r²SCAN gives AgNi6Sc12 in Im-3 a nearest neighbours (Ni–Ni) of 2.36 Å, a nearest neighbours (Sc–Ni) of 2.44 Å and a nearest neighbours (Sc–Ag) of 3.16 Å.